Simulation summary

Compound  Space group  Case  Functional  Remark  Result
CrZrCN  R3m  (11-20) surface, 6.3 Å film  DFT (PBEsol)  not the ground state  work function Φ 3.35 eV
CoNi5Ge2  Pbam  Zn substituting for Ge, 1 in 8  DFT-LDA  doubtful: it includes the strain energy of another functional's geometry  energy of substitution 0.74 eV
SrLaPd₂As₂  P3̄m1, #164  (112̄0) slab, film 4.3 angstroms in thickness  mTASK  -  D(E) averaged from about 0.2 eV below to about 0.2 eV above E_F 0.925 states/eV per atom
Mg2CdHgZn4Te8  Amm2  -  B1WC  doubtful: it includes the strain energy of another functional's geometry  energy of mixing ΔE_mix (reference states: MgCdZn₂Te₄ and MgHgZn₂Te₄, both in space group I4̄2m) 0.071 meV atom⁻¹
TiPdGe  P6̄2m, #189  lead dopant on a germanium site (Pb_{Ge}) (next to 6 Pd and 3 Ti), with 11.1% lead  HSE06 hybrid DFT  doubtful: the average over energy may be far from the value at the Fermi level itself, and can even change the other way  D(E) averaged from about 0.4 eV below to about 0.4 eV above E_F 0.367 states/eV per atom
Sc₃AlO₆  C2/m, #12  neutral antisite aluminum on the scandium sublattice (Al_{Sc}) (6-fold site), 40-atom cell, chemical potentials of the pure elements  r2SCAN meta-GGA  doubtful  formation enthalpy 1.26 eV
Sc₄ZrCu  P4/mmm, #123  neutral interstitial oxygen atom (Oᵢ), cell size N_atoms = 24  HSE06 hybrid DFT  -  D(E) averaged from about 0.4 eV below to about 0.4 eV above E_F 0.775 states/eV per atom
Ag₅Pb₂O₆  P3̄1m, #162  iron dopant on a silver site (Fe_{Ag}) (3-fold site), 1 out of 10  DFT-LDA  doubtful: it includes the strain energy of another functional's geometry  energy of substitution -0.95 eV
CoPTe  Pbca  -  DFT (PBEsol)  -  Debye temperature (elastic) 474.4 K
TaMoIr2  P4/mmm  neutral Ta vacancy, 32-atom cell  r2SCAN+SOC  -  D(E) averaged from about 0.4 eV below to about 0.4 eV above E_F 0.841 states/eV per atom
Ba₄Sr₄Ca₅  I4/m, #87  -  PET-OMAD-S (machine-learned potential)  -  ΔE_f 0.02 eV/atom
NiSnBi  -  (112̄0)-oriented slab, film thickness ~8 Å, plane indexed on the ordered lattice, Pb replacing the outermost Sn atoms  DFT (PBEsol)  doubtful  D(E) averaged from about 0.2 eV below to about 0.2 eV above E_F 0.541 states/eV per atom